Calculated properties

r²SCAN+rVV10 gives I4_1/amd TaBO4(100) covered by P-4m2 InGaP2(100) [zincblende (110)] a work of separation of 1.17 J/m², a shortest distance across of 2.15 Å and an interface dipole of -0.43 eV.
r²SCAN gives substitutional In on the Ge site at the GaAs/Ge(110) interface (1.46×10¹⁴ per cm²) a segregation energy (from the interior of Ge) of -0.18 eV.
r²SCAN+rVV10 with HSE06 band edges gives I4/mmm MoSi2(101) on Pnma LaYO3(001) (remark: this method failed a lab check: a barrier's change between two metals on one substrate) an electron barrier of 2.26 eV and a hole barrier of 4.09 eV.
HSE06 + SOC predicts that the Al0.25In0.75P/Al0.8125In0.1875As heterojunction (substrate: InP(001)) has an electron barrier from the first layer into the second of 0.157 eV, a hole barrier from the first layer into the second of -0.162 eV, a theoretical first layer's gap of 1.759 eV and a theoretical second layer's gap of 1.753 eV.
r²SCAN predicts that aluminum contact on silicon, Al(001)/Si(001), with selenium replacing silicon at the interface (1.69×10¹⁴ per cm²) (remark: an idealized interface; this method failed its lab check) has a shift of the electron barrier (doped less clean) of -0.36 eV.
HSE06 + SOC gives the ZnTe0.0625S0.9375/ZnSe heterojunction (substrate: ZnS0.1875Se0.8125(110)) an electron barrier from the first layer into the second of 0.099 eV, a hole barrier from the first layer into the second of -0.233 eV, a theoretical first layer's gap of 2.473 eV and a theoretical second layer's gap of 2.339 eV.
r²SCAN+rVV10 with HSE06 band edges predicts that the Pna2_1 ZnSiN2(100)/P6_3mc GaN(10-10) heterojunction has a valence offset (film less substrate) of -0.51 eV and a conduction offset (film less substrate) of 1.17 eV.
r²SCAN with HSE06 band edges gives the interface between V3Sb and Si(110) (remark: this method failed its lab check) an electron barrier of 0.51 eV and a hole barrier of 0.60 eV.